S4 Sn1 Zn2 in I-42m; HSE06 hybrid DFT; calculated smallest direct gap 2.80 eV
Mg1 O1 in Fm-3m; HSE06 hybrid DFT; calculated smallest direct gap 6.68 eV; vs measured: band gap 7.5 eV (rocksalt, direct)
CdSn2O5 in Cmcm; HSE06 hybrid DFT; calculated smallest direct gap 2.32 eV; calculated fundamental gap including spin–orbit effects 2.14 eV; mass per unit volume 6.38 g/cm^3; energy relative to competing phases 73 meV per atom
monoclinic ScOF in P21/c; HSE06 hybrid DFT; calculated smallest direct gap 6.54 eV
O12 Rb2 Te3 Ti1 in R-3m; HSE06 hybrid DFT; calculated smallest direct gap 3.71 eV; calculated fundamental gap including spin–orbit effects 3.42 eV
Ag8Zn3Sc4TiF28 in Pm; HSE06 hybrid DFT; calculated smallest direct gap 1.10 eV
Ag1 Cd1 In1 Se3 in Cm; HSE06 hybrid DFT; calculated smallest direct gap 0.74 eV; calculated fundamental gap including spin–orbit effects 0.71 eV
Ba1 Ga1 La1 O4 in P212121; HSE06 hybrid DFT; calculated smallest direct gap 5.66 eV
O21 S6 Sb2 in P-1; HSE06+D3; calculated smallest direct gap 6.14 eV; calculated fundamental gap including spin–orbit effects 5.90 eV; mass per unit volume 3.31 g/cm^3; energy relative to competing phases -15 meV per atom
N6 Sc5 Y1 in C2/m; HSE06 hybrid DFT; calculated smallest direct gap 1.85 eV; calculated fundamental gap including spin–orbit effects 0.94 eV
Bi3 Sb1 Te6 in R-3m; HSE06 hybrid DFT; calculated smallest direct gap 0.71 eV; calculated fundamental gap including spin–orbit effects 0.10 eV
Ca2 Ga1 O6 Ta1 in P21/m; HSE06 hybrid DFT; calculated smallest direct gap 5.21 eV